Within r2SCAN meta-GGA, the Mg-In-Bi compound MgIn9Bi2 (P4/mmm) is found to have a states at the Fermi level per eV per atom of its element (In 5s) of 0.13, a states at the Fermi level per eV per atom of its element (In 5p) of 0.30, a states at the Fermi level per eV per atom of its element (Bi 6s) of 0.047 and a states at the Fermi level per eV per atom of its element (Bi 6p) of 0.56.